TiN(001)/m-HfO2(010)/TiN(001) stack, added O atom (bonded to 5 Ti at 2.12 to 2.22 Å; in the electrode's outer plane) at O on N's site (in the electrode's outer plane) in a stack / r2SCAN ΔSCF (remark: atoms' shifts narrowly missed their lab check; one small model of the interface; the stack has a lower, rebuilt form; the shift's zero is unsure by a few tenths of an eV) / O 1s CLS vs. the average BE 3–5.5 Å from the metal in defect-free m-HfO2(010) -0.48 eV
amorphous In-Ga-Zn oxide (In:Ga:Zn = 5:1:6), O atom (neighbours Zn at 2.06 Å (which has 4 O), In at 2.09 Å (4 O), In at 2.12 Å (5 O); 2.04 Å from the defect) at an O vacancy (charge +2; the missing O was bonded to 4 In; nearest metals In at 1.8 Å, In at 2.2 Å, In at 2.2 Å, In at 2.8 Å and In at 3.6 Å) / r2SCAN ΔSCF (remark: not checked against measurements; a learned potential made the glass; includes a lasting rearrangement of the glass; without the cell's charged background, about 0.2 eV higher per unit of positive charge) / oxygen 1s core-level binding energy minus its mean value in the film without defects 0.20 eV
(001)Si/SiO2 structure (model no. 4), O atom (bonded to 2 Si at 1.60 Å with an angle of 148°; 3.4 Å from the defect's centre; 6.6 Å into the amorphous SiO2 from the interface) at a Si dangling bond (backed by three O) (charge 0; spin moment 1 μB; 3.3 Å into the amorphous SiO2 from the interface) in a stack / HSE06 ΔSCF (remark: atoms' shifts narrowly missed their lab check; one small model of the interface; the mean of any spin-split line) / E_B − ⟨E_B⟩ for O 1s (average taken inside the amorphous SiO2 without the defect) -0.10 eV
a-InGaZnO4 (low density, 5.53 g/cc), O atom (neighbours Ga at 1.82 Å (which has 4 O), In at 2.04 Å (5 O), In at 2.26 Å (4 O); 3.21 Å from the defect) at an O vacancy (charge 0; the missing O was bonded to 2 In and 1 Ga; nearest metals In at 1.9 Å, In at 2.0 Å, Ga at 2.9 Å, Zn at 3.9 Å and Zn at 4.0 Å) / HSE06 ΔSCF on r2SCAN geometries (remark: not checked against measurements; a learned potential made the glass) / oxygen 1s core-level binding energy minus its mean value in the film without defects -0.62 eV
amorphous SiO2/amorphous InGaZnO4 heterostructure, O atom (bonded to 1 Si at 1.65 Å, 1 Ga at 1.96 Å and 1 Zn at 2.03 Å; 0.5 Å into the amorphous InGaZnO4 from the interface) in a stack / PBEsol ΔSCF on HSE06 geometries (remark: atoms' shifts narrowly missed their lab check; one small model of the interface) / O 1s chemical shift from the average binding energy in the bulk-like region of the amorphous InGaZnO4 1.22 eV / initial-state contribution to the O 1s core-level shift relative to the mean line inside the amorphous InGaZnO4 0.44 eV / screening contribution to the O 1s binding energy shift relative to the average in the amorphous InGaZnO4 interior 0.78 eV
Si(100)-(2×1), with one OH and one H on each dimer, and every OH on the same side of the row, O atom (in a molecule with no bond to the surface; bonded to H and C; accepting an H bond from O, donating an H bond to O) of intact adsorbed EtOH, coverage 0.85 per nm² / PBEsol ΔSCF on r2SCAN+rVV10 geometries (remark: not checked against measurements) / core-level O 1s binding-energy shift (relative to O bonded to H and C in gaseous EtOH) -1.66 eV
amorphous oxide with a metal composition of In:Ga:Zn = 3:1:2, O atom (neighbours Zn at 1.96 Å (which has 5 O), In at 2.05 Å (5 O), In at 2.07 Å (5 O)), non-defective cell, melt-quench realization 4 / LAK ΔSCF on r2SCAN geometries (remark: not checked against measurements; a learned potential made the glass) / oxygen 1s core-level binding energy minus its mean value in the film without defects -0.81 eV
Al2O3 on In-terminated InP(001), O atom (bonded to 3 Al at 1.75 to 1.92 Å; 2.4 Å into the amorphous Al2O3 from the interface) in a stack / HSE06 ΔSCF (remark: atoms' shifts narrowly missed their lab check; one small model of the interface) / O 1s chemical shift from the average binding energy in the bulk-like region of the amorphous Al2O3 -0.20 eV
amorphous oxide with a metal composition of In:Ga:Zn = 5:1:3, O atom (of those within 4 Å) whose 1s level changes most at an O vacancy (charge 0) / r2SCAN ΔSCF (remark: not checked against measurements; a learned potential made the glass; some sites may ionize in a larger cell; some sites aren't minima in HSE06) / O 1s XPS binding-energy shift from the element's mean in the defect-free film (15-site average) -0.05 eV / O 1s chemical shift with respect to the average O 1s binding energy in the defect-free film, lowest of 15 sites -1.00 eV / maximum ΔE_B(O 1s) over 15 sites, referenced to the mean for O in the defect-free film 0.57 eV / site-to-site variation (1σ) in the O 1s core-level shift across 15 sites 0.37 eV
clean NiSi(010) slab (Miller indices referred to the Pnma cell with b shortest), O atom (bonded to 2 Si of the surface) of adsorbed atomic O, at a coverage of 0.89/nm² / PBEsol ΔSCF on r2SCAN+rVV10 geometries (remark: not checked against measurements; the thin slab distorts; the surface is metastable, as it has a lower form; a bond of the surface opens) / ΔBE(O 1s) vs. O bonded to 2 H in gas-phase H2O, after adding the work function Φ of the adsorbate-free surface -4.62 eV
bixbyite In2O3 [Ia-3], W on In's site next to a vacancy of In, charge 0, on the In site with 6 O at 2.18 Å and the In site with 6 O at 2.13 to 2.23 Å, atom: O with 1 W at 1.81 Å and 2 In at 2.25 to 2.48 Å, 1.8 Å from the defect / r2SCAN ΔSCF (remark: such values missed their lab check) / O 1s core-level shift relative to the perfect crystal 0.93 eV / initial-state component of the oxygen 1s XPS chemical shift, referenced to the defect-free host 1.05 eV / final-state term of the O 1s CLS (referenced to the defect-free bulk) -0.12 eV
bixbyite yttrium oxide, yttrium–oxygen divacancy (V_Y–V_O), charge -1, on the Y site with 6 O at 2.25 to 2.33 Å, atom: O with 3 Y at 2.12 to 2.21 Å, 2.6 Å from the defect / r2SCAN ΔSCF (remark: such values missed their lab check) / O 1s core-level shift relative to the perfect crystal -1.10 eV / initial-state component of the oxygen 1s XPS chemical shift, referenced to the defect-free host -1.12 eV / final-state term of the O 1s CLS (referenced to the defect-free bulk) 0.02 eV